First-principles data

Within r²SCAN, SnGeSi6 (I-4) (+2.4% biaxial strain in the (100) plane, other dimensions held) is found to have a m$_e$* of 0.27 m_e.
rhombohedral SrBiFeNbO$_6$ (R3, no. 146) (-1.5% isotropic strain within the (0001) plane) was studied in HSE, where its atomic volume equals 13 Å³/atom.